Within r²SCAN, Zn2Ga10Sn (space group Fmmm) is found to have an interband ε2 at 0.5 eV of 282, an interband ε2 at 0.75 eV of 183, an interband ε2 at 1 eV of 114, an interband ε2 at 1.25 eV of 72, an interband ε2 at 1.5 eV of 46 and an interband ε2 at 2 eV of 21.

Sr3Ni2Cu2As4 (space group P-3m1) was studied in r²SCAN, where its interband ε2 at 0.5 eV equals 25, its interband ε2 at 0.75 eV equals 8.7, its interband ε2 at 1 eV equals 9.5, its interband ε2 at 1.25 eV equals 9.9, its interband ε2 at 1.5 eV equals 13 and its interband ε2 at 2 eV equals 6.0.

Rh4SnAs3 (space group Imm2) was studied in r²SCAN, where its interband ε2 at 3 eV equals 14 and its interband ε2 at 5 eV equals 12.

Ru2NbGe (space group I4/mmm) was studied in r²SCAN, where its interband ε2 at 0.5 eV equals 6.0, its interband ε2 at 0.75 eV equals 6.6, its interband ε2 at 1 eV equals 7.9, its interband ε2 at 1.25 eV equals 13, its interband ε2 at 1.5 eV equals 16 and its interband ε2 at 2 eV equals 24.

Within r²SCAN, Zr5PdIn4 (space group P4/mmm) is found to have an interband ε2 at 0.5 eV of 62, an interband ε2 at 0.75 eV of 40, an interband ε2 at 1 eV of 31, an interband ε2 at 1.25 eV of 22, an interband ε2 at 1.5 eV of 17 and an interband ε2 at 2 eV of 16.

Mg3Pd2AgIn3 (space group P-62m) was studied in r²SCAN, where its interband ε2 at 3 eV equals 12 and its interband ε2 at 5 eV equals 3.6.

Within r²SCAN, UNi2Al3 (space group P6/mmm) is found to have an interband ε2 at 3 eV of 13 and an interband ε2 at 5 eV of 10.

Within r²SCAN, YHg2 (space group P6/mmm) is found to have an interband ε2 at 0.5 eV of 18, an interband ε2 at 0.75 eV of 18, an interband ε2 at 1 eV of 20, an interband ε2 at 1.25 eV of 26, an interband ε2 at 1.5 eV of 21 and an interband ε2 at 2 eV of 16.

Ca2Au5Ga3 (space group P-4m2) was studied in r²SCAN, where its interband ε2 at 3 eV equals 9.1 and its interband ε2 at 5 eV equals 6.8.

MgPt2Si2 (space group C2/m) was studied in r²SCAN, where its interband ε2 at 3 eV equals 13 and its interband ε2 at 5 eV equals 8.5.

Ca2AgGa (space group Amm2) was studied in r²SCAN, where its interband ε2 at 0.5 eV equals 43, its interband ε2 at 0.75 eV equals 33, its interband ε2 at 1 eV equals 22, its interband ε2 at 1.25 eV equals 19, its interband ε2 at 1.5 eV equals 16 and its interband ε2 at 2 eV equals 9.8.

Within r²SCAN, La4IrIn3 (space group P4/mmm) is found to have an interband ε2 at 0.5 eV of 64, an interband ε2 at 0.75 eV of 47, an interband ε2 at 1 eV of 33, an interband ε2 at 1.25 eV of 24, an interband ε2 at 1.5 eV of 22 and an interband ε2 at 2 eV of 21.

Sc5Mg2Hf (space group I4/mmm) was studied in r²SCAN, where its interband ε2 at 0.5 eV equals 68, its interband ε2 at 0.75 eV equals 53, its interband ε2 at 1 eV equals 38, its interband ε2 at 1.25 eV equals 26, its interband ε2 at 1.5 eV equals 16 and its interband ε2 at 2 eV equals 20.

ordered YTe0.75S0.25 (space group R-3m) was studied in r2SCAN+rVV10, where its interband ε2 at 3 eV equals 3.6 and its interband ε2 at 5 eV equals 7.8.

Within r2SCAN+rVV10, SrCaRhSi (space group R3m) is found to have an interband ε2 at 0.5 eV of 55, an interband ε2 at 0.75 eV of 17, an interband ε2 at 1 eV of 8.3, an interband ε2 at 1.25 eV of 12, an interband ε2 at 1.5 eV of 10 and an interband ε2 at 2 eV of 6.0.

Within r²SCAN, CaAu4Zn6 (space group P-6m2) is found to have an interband ε2 at 0.5 eV of 120, an interband ε2 at 0.75 eV of 83, an interband ε2 at 1 eV of 57, an interband ε2 at 1.25 eV of 42, an interband ε2 at 1.5 eV of 28 and an interband ε2 at 2 eV of 15.